Compound & Space group & Case & Method & Remark & Result \\
\hline
Ba1 O6 Pb1 Ti2 & I4mm, #107 & neutral Li interstitial defect (Li$_{\mathrm{i}}$), simulation box of 30 atoms & DFT (PBEsol) & - & largest shift of a host atom 0.301 Å \\
Pt1 S4 Sn1 & C2/m, #12 & - & vdW-DF & - & hole mass (harmonic mean over directions) 0.640 m_e; shear modulus (Hill average) 19.46 GPa; Young's modulus (Hill average) 48.48 GPa; Poisson's ratio (Hill average) 0.246 \\
ordered WSe$_{1.5}$S$_{0.5}$ & Cm, #8 & sheet, thickness 1 layer & vdW-DF & - & calculated band gap 1.73 eV \\
In3 O6 Sc1 & Pc, #7 & - & MACE-MPA-0 (machine-learned potential) & - & formation energy -2.17 eV per atom \\
In2 Te3 & Immm, #71 & neutral Te vacancy (V$_{\mathrm{Te}}$) (site 4 of 4), simulation box of 30 atoms & DFT (PBE) & - & density of states within about 0.4 eV of the Fermi level 0.438 states/eV per atom \\
LaAgCu & P-6m2 & (11-20) surface, 4.6 Å film & DFT (PBE) & - & mean distance to the nearest neighbour 2.830 Å; distance between the film's outermost nuclei 2.976 Å; shortest distance between two atoms 2.750 Å \\
Mo2 Se8 Ti1 W1 & P-6m2, #187 & neutral Se vacancy (V$_{\mathrm{Se}}$) (site 4 of 4), simulation box of 36 atoms & GFN1-xTB (tight binding) & - & density of states within about 0.4 eV of the Fermi level 0.340 states/eV per atom \\
TiPbS2Se2 & P3m1 & Nb substituting for Pb, 1 in 4 & MACE-MPA-0 (machine-learned potential) & doubtful: it includes the strain energy of another functional's geometry & substitution energy -2.99 eV \\